1. N4Sc5 (space group R-3m): DFT-r2SCAN calculated band gap 0.0 eV
2. FN3Ra (space group P4/nmm): DFT-HSE06 (remark: without LO-TO splitting) highest zone-center phonon frequency 2239 cm-1
3. B3Be2Cu3S8 (space group P-4): DFT-HSE06 formation energy -0.6 eV/atom
4. Sn(C2H6)(HF)2F2·2H2O (space group P1), (10-1) surface: r2SCAN+rVV10 (remark: perhaps lowered by a distortion) surface energy 0.2 J/m2
5. ClHfK2Te2 (space group P63/mmc): r2SCAN+rVV10 (remark: only rough, in a semimetal) ratio of the second-greatest to the greatest of the three principal plasma energies 1
6. Pd3Se2 (space group R32): linear response in r2SCAN electron-phonon coupling λ 0.25
7. Al2LiN4Ta (space group Pmn21): DFT-r2SCAN density 5.40 g/cm³, energy above competing phases 89 meV/atom, cohesive energy 5.85 eV/atom
8. BiS3Sb (space group C2/m): r2SCAN+D4 (remark: with spin-orbit coupling) energy above competing phases 41 meV/atom
9. LaErSc2O6 (space group Pmc21), temperature: 300: DFT-HSE06 lattice thermal conductivity along c at 300 K by the Boltzmann equation in HSE06 2.38 W/(m K)
10. CaGa2O4 (space group Pna21): r2SCANh net magnetic moment 0.0 μB/atom
11. Cl4Mg2S2Sn (space group P-3m1): an independent-particle absorption spectrum (r2SCAN+rVV10, shifted to HSE06's gap) calculated height of the onset of absorption above the band gap 0.63 eV, birefringence at 589 nm 0.132, refractive index at 589 nm 2.12
12. AsBGa2S2 (space group P3m1): r2SCAN+rVV10 net magnetic moment 0.0 μB/atom